Calculated properties

We ran HSE06 on r²SCAN+rVV10 geometries on polar orthorhombic (Pca21) Hf0.5Zr0.5O2 with Mg on 6.25% of the cation sites and compensating vacancies on 3.12% of the O sites ((001) film at 0% biaxial strain, one quasi-random Hf15Zr15Mg2O62 cell, uniform polarization reversal through the tetragonal structure) (remark: not checked against measurements; the tetragonal structure is distorted) and found that its polarisation switching barrier is 36.3 meV per formula unit. We ran DFT-LDA on wurtzite GaN alloyed with Mg and Hf at 8.33% and 8.33% of the cation sites, respectively ((0001) epitaxial film, 0% biaxial strain, alloy modeled by one Ga40Mg4Hf4N48 SQS, polarization reversal of 48 formula units along the lowest path found without constraints) (remark: not checked against measurements) and found that its polarisation switching barrier is 103.7 meV per formula unit. We ran DFT (PBEsol) on polar orthorhombic (Pca21) HfO2 with Ca on 3.12% of the cation sites and W on 3.12% of the cation sites (zero pressure, single Hf30CaWO64 SQS realization, uniform (no nucleation or domain walls) switching through the tetragonal phase) (remark: not checked against measurements; probably an upper bound) and found that its polarisation switching barrier is 64.0 meV per formula unit. When polar orthorhombic (Pca21) HfO2 with Al on 6.25% of the cation sites and Mo on 3.12% of the cation sites (zero stress, single Hf29Al2MoO64 SQS, lowest-energy unconstrained switching path found, 32 f.u. reversed) is calculated with r²SCAN+rVV10 (remark: not checked against measurements; the saddle is unconfirmed), the polarisation switching barrier is 36.1 meV per formula unit. When wurtzite AlN alloyed with Mg and W at 12.5% and 4.17% of the cation sites, respectively (stress-free, single Al40Mg6W2N48 special quasirandom structure, collective polarization reversal through the hexagonal-BN-like intermediate) is calculated with r2SCAN meta-GGA (remark: not checked against measurements), the polarisation switching barrier is 145.6 meV per formula unit, the energy of the polarization-reversed state with respect to the starting state, for a fixed dopant arrangement is 2.4 meV per formula unit and the half the switched polarization along c is 126.0 μC/cm². We ran DFT (PBEsol) on wurtzite AlN with Zn on 8.33% of the cation sites and Hf on 8.33% of the cation sites ((0001) film at -1% biaxial strain, one quasi-random Al40Zn4Hf4N48 cell, uniform polarization reversal through the layered hexagonal structure) (remark: not checked against measurements) and found that its polarisation switching barrier is 394.0 meV per formula unit, its energy of the polarization-reversed state with respect to the starting state, for a fixed dopant arrangement is 2.9 meV per formula unit and its half the switched polarization along c is 130.1 μC/cm². When polar orthorhombic (Pca21) HfO2 with Al on 6.25% of the cation sites and Ta on 6.25% of the cation sites ((001) epitaxial film, 0% biaxial strain, alloy modeled by one Hf28Al2Ta2O64 SQS, polarization reversal of 32 formula units along the lowest path found without constraints) is calculated with DFT-LDA (remark: not checked against measurements), the polarisation switching barrier is 47.4 meV per formula unit. When Hf0.25Zr0.75O2:Y (Pca2₁, 12.5% cation-site substitution, 3.12% of O sites vacant for charge balance) (zero pressure, single Zr21Hf7Y4O62 SQS realization, uniform (no nucleation or domain walls) switching through the tetragonal phase) is calculated with r2SCAN meta-GGA (remark: not checked against measurements; a more distorted form of the stress-free polar phase is lower), the polarisation switching barrier is 21.9 meV per formula unit, the energy of the polarization-reversed state with respect to the starting state, for a fixed dopant arrangement is -7.3 meV per formula unit and the half the switched polarization along c is 38.0 μC/cm². We ran DFT (PBEsol) on wz-ZnO with a cation-site Ca concentration of 8.33% (biaxially strained (-2%) (0001) film, single Zn44Ca4O48 SQS, coherent polarization reversal through the layered hexagonal phase) (remark: not checked against measurements) and found that its polarisation switching barrier is 296.9 meV per formula unit, its energy of the polarization-reversed state with respect to the starting state, for a fixed dopant arrangement is 0.1 meV per formula unit and its half the switched polarization along c is 90.4 μC/cm². When polar orthorhombic (Pca21) HfO2 with N on 3.12% of the anion sites and compensating vacancies on 1.56% of the O sites (film normal (111), -2% biaxial strain, Hf32O61N2 supercell, collective polarization reversal through Pbcm (No. 57), oxygen crossing the cation planes) is calculated with r2SCAN meta-GGA (remark: not checked against measurements), the polarisation switching barrier is 181.4 meV per formula unit, the energy of the polarization-reversed state with respect to the starting state, for a fixed dopant arrangement is 25.2 meV per formula unit and the half the switched polarization along c is 67.4 μC/cm². We ran r2SCAN meta-GGA on wurtzite Zn0.67Mg0.33O with Hf on 4.17% of the cation sites and compensating vacancies on 4.17% of the cation sites (stress-free, one quasi-random Zn28Mg16Hf2O48 cell, uniform polarization reversal through the layered hexagonal structure) (remark: not checked against measurements) and found that its polarisation switching barrier is 22.4 meV per formula unit, its energy of the polarization-reversed state with respect to the starting state, for a fixed dopant arrangement is -2.6 meV per formula unit and its half the switched polarization along c is 65.9 μC/cm². When wz-BeO with a cation-site Zn concentration of 16.7% (zero stress, single Be40Zn8O48 SQS, lowest-energy unconstrained switching path found, 48 f.u. reversed) is calculated with HSE06 on r²SCAN+rVV10 geometries (remark: not checked against measurements), the polarisation switching barrier is 53.2 meV per formula unit.